First-principles data

iron(II) perrhenate (space group No. 148)
functional: r2SCAN+U
calculated band gap: 2.1 eV

NiBeP (space group No. 62)
functional: r2SCAN
net magnetization: 0.0 μ_B/atom